According to r2SCAN+rVV10, the etch step HF(g) → F (on 1 Ta) + H (on 1 OH) (HF splitting its H-F bond, starting over Ta and O) on Ta₂O₅ (amorphous, OH surface density 4.7/nm²) (1.27 nm² supercell) (remark: one patch of a glass that a learned potential made; the surface is metastable, as it has a lower form) has a scissile F–H bond length in the transition structure of 1.04 Å.